crystal  symmetry  case  theory  mean Fermi velocity [×10⁵ m/s]
L12 LaPb3  Pm-3m  r2SCAN structure  LAK  9.61